Crystal, Case, Functional, Remark, Result
amorphous oxide with a metal composition of In:Ga:Zn = 4:1:1, "In atom (bonded to 5 O; 3.06 Å from the defect) at an O vacancy holding two H (charge +2; as one H on metal and a hydroxyl; the missing O was bonded to 3 In and 1 Ga; nearest metals In at 2.2 Å, In at 2.2 Å, In at 2.3 Å, Ga at 2.4 Å and In at 3.1 Å)", HSE06 on r2SCAN geometries, "such values missed their lab check, which had only other elements; a learned potential made the glass", ¹¹⁵In quadrupolar coupling constant C_Q 164 MHz
glassy In2O3, "In atom (bonded to 6 O at 2.08 to 2.33 Å), no defects, quench #3", DFT (r2SCAN), "such values missed their lab check, which had only other elements; a learned potential made the glass; the sign means little, as η is near 1", ¹¹⁵In quadrupolar coupling constant C_Q -242 MHz; η_Q 0.90
amorphous oxide with a metal composition of In:Ga:Zn = 1:1:4, "In atom (with a share of the trapped electrons; neighbours O at 2.14, 2.15, 2.30 and 2.46 Å; nearest metal In at 2.79 Å; 4.9 Å from the defect) at interstitial H (charge -1; as a hydroxyl; nearest metals In at 2.5 Å, Zn at 2.7 Å, Zn at 2.7 Å, Zn at 2.7 Å and Zn at 2.7 Å)", DFT (r2SCAN), "such values missed their lab check, which had only other elements; a learned potential made the glass; metals trap two of the electrons, and in HSE06 such forms are almost never as stable as charge +1; includes a lasting rearrangement of the glass", ¹¹⁵In quadrupolar coupling constant C_Q 453 MHz; η_Q 0.72
amorphous InGaO_x (In/Ga = 3/1), "In atom (bonded to 5 O at 2.09 to 2.25 Å), no defects, quench #1", LAK on r2SCAN geometries, "such values missed their lab check, which had only other elements; a learned potential made the glass", ¹¹⁵In quadrupolar coupling constant C_Q 172 MHz
amorphous oxide with a metal composition of In:Ga:Zn = 4:2:3, "In atom (bonded to 6 O; 2.58 Å from the defect) at interstitial H (charge +1; as a hydroxyl; nearest metals Zn at 2.2 Å, Zn at 2.6 Å, In at 2.6 Å, In at 2.7 Å and In at 2.8 Å)", DFT (r2SCAN), "such values missed their lab check, which had only other elements; a learned potential made the glass", ¹¹⁵In quadrupolar coupling constant C_Q 194 MHz; η_Q 0.47
a-InGaZnO4 obtained at a quenching rate of 3 K ps⁻¹, "In atom (bonded to 6 O; 2.78 Å from the defect) at interstitial H (charge +1; as a hydroxyl; nearest metals Zn at 2.3 Å, Ga at 2.4 Å, In at 2.5 Å, In at 2.8 Å and Zn at 3.0 Å)", LAK on r2SCAN geometries, "such values missed their lab check, which had only other elements; a learned potential made the glass; includes a lasting rearrangement of the glass", ¹¹⁵In quadrupolar coupling constant C_Q 162 MHz
amorphous oxide with a metal composition of In:Ga:Zn = 1:3:6, "In atom (bonded to 5 O; to 6 O without the defect; 2.82 Å from the defect) at an O vacancy (charge 0; the missing O was bonded to 1 In, 2 Ga and 1 Zn; nearest metals Ga at 1.6 Å, Ga at 1.7 Å, Zn at 1.8 Å, In at 2.8 Å and Ga at 3.2 Å)", LAK on r2SCAN geometries, "such values missed their lab check, which had only other elements; a learned potential made the glass; the sign means little, as η is near 1", ¹¹⁵In quadrupolar coupling constant C_Q -333 MHz
amorphous oxide with a metal composition of In:Ga:Zn = 3:1:1, "In atom (bonded to 5 O; 3.69 Å from the defect) at an O vacancy holding one H (charge -1; as H on metal; the missing O was bonded to 2 In and 2 Zn; nearest metals Ga at 1.6 Å, In at 1.6 Å, Zn at 2.1 Å, Ga at 3.2 Å and Zn at 3.4 Å)", DFT (r2SCAN), "such values missed their lab check, which had only other elements; a learned potential made the glass; it may ionize in a larger cell; metals trap two of the electrons, and in HSE06 such forms are almost never as stable as charge +1", ¹¹⁵In quadrupolar coupling constant C_Q -231 MHz; η_Q 0.62
amorphous InGaO_x (In/Ga = 1/1), "In atom (bonded to 5 O; 3.96 Å from the defect) at interstitial H (charge -1; as a hydroxyl; nearest metals Ga at 2.6 Å, In at 2.6 Å, In at 2.6 Å, In at 2.7 Å and In at 3.2 Å)", LAK on r2SCAN geometries, "such values missed their lab check, which had only other elements; a learned potential made the glass; it may ionize in a larger cell; metals trap two of the electrons, and in HSE06 such forms are almost never as stable as charge +1", ¹¹⁵In quadrupolar coupling constant C_Q 435 MHz
amorphous In-Ga-Zn oxide (In:Ga:Zn = 2:2:1), "In atom (bonded to 5 O; 3.69 Å from the defect) at interstitial H (charge +1; as a hydroxyl; nearest metals Ga at 2.4 Å, Ga at 2.4 Å, In at 2.9 Å, In at 3.1 Å and Ga at 3.1 Å)", DFT (r2SCAN), "such values missed their lab check, which had only other elements; a learned potential made the glass", ¹¹⁵In quadrupolar coupling constant C_Q 197 MHz; η_Q 0.85
amorphous oxide with a metal composition of In:Ga:Zn = 1:3:2, "In atom (bonded to 4 O and 1 H; to 5 O without the defect; 2.12 Å from the defect) at an O vacancy holding one H (charge +1; as H on metal; the missing O was bonded to 1 In, 1 Ga and 2 Zn; nearest metals Ga at 1.8 Å, Zn at 1.9 Å, In at 2.4 Å, Zn at 2.6 Å and Ga at 3.6 Å)", LAK on r2SCAN geometries, "such values missed their lab check, which had only other elements; a learned potential made the glass", ¹¹⁵In quadrupolar coupling constant C_Q -217 MHz
amorphous oxide with a metal composition of In:Ga:Zn = 10:1:1, "In atom (bonded to 5 O at 2.10 to 2.23 Å), no defects, quench #4", LAK on r2SCAN geometries, "such values missed their lab check, which had only other elements; a learned potential made the glass", ¹¹⁵In quadrupolar coupling constant C_Q -150 MHz
amorphous oxide with a metal composition of In:Ga:Zn = 2:1:2, "In atom (neighbours O at 2.12, 2.14, 2.20 and 2.38 Å; H at 1.74 Å; nearest metal Zn at 3.10 Å; 1.74 Å from the defect) at an O vacancy holding one H (charge -1; as H on metal; the missing O was bonded to 3 In; nearest metals In at 2.1 Å, In at 2.1 Å, In at 2.2 Å, Ga at 3.3 Å and In at 3.3 Å)", LAK on r2SCAN geometries, "such values missed their lab check, which had only other elements; a learned potential made the glass; metals trap two of the electrons, and in HSE06 such forms are almost never as stable as charge +1", ¹¹⁵In quadrupolar coupling constant C_Q 255 MHz; η_Q 0.84
amorphous oxide with a metal composition of In:Ga:Zn = 3:2:1, "In atom (bonded to 6 O at 2.08 to 2.45 Å), no defects, quench #1", HSE06 on r2SCAN geometries, "such values missed their lab check, which had only other elements; a learned potential made the glass", ¹¹⁵In quadrupolar coupling constant C_Q 126 MHz
amorphous oxide with a metal composition of In:Ga:Zn = 2:1:3, "In atom (bonded to 6 O at 2.06 to 2.38 Å), no defects, quench #2", r2SCAN with semicore states, "such values missed their lab check, which had only other elements; a learned potential made the glass; the sign means little, as η is near 1", ¹¹⁵In quadrupolar coupling constant C_Q -310 MHz
amorphous oxide with a metal composition of In:Ga:Zn = 5:1:3, "In atom (neighbours O at 2.03, 2.10, 2.25 and 2.26 Å; H at 1.85 Å; nearest metal Zn at 3.10 Å; 1.85 Å from the defect) at an O vacancy holding one H (charge +1; as H on metal; the missing O was bonded to 3 In and 1 Zn; nearest metals In at 1.9 Å, In at 2.5 Å, In at 2.5 Å, Zn at 2.6 Å and In at 3.3 Å)", DFT (r2SCAN), "such values missed their lab check, which had only other elements; a learned potential made the glass; includes a lasting rearrangement of the glass", ¹¹⁵In quadrupolar coupling constant C_Q -271 MHz; η_Q 0.49